compound & symmetry & system & theory & remark & minimum Cr–O interatomic distance in charge state +4 [Å] & off-centre displacement of the Cr atom at charge +4 [Å] & minimum Cr–O interatomic distance in charge state +3 [Å] & off-centre displacement of the Cr atom at charge +3 [Å] & minimum Cr–O interatomic distance in charge state +1 [Å] & off-centre displacement of the Cr atom at charge +1 [Å] \\
\hline
ordered inverse spinel zinc orthostannate & No. 91 & point defect Cr$_{\mathrm{Zn}}$, substitutional site 4a, coordination number 6 with O ligands, mean bond length at the site 2.13 Å & DD-RSH-CAM & this charge state isn't settled & 1.86 & 0.04 & 1.86 & 0.05 & 1.98 & 0.09 \\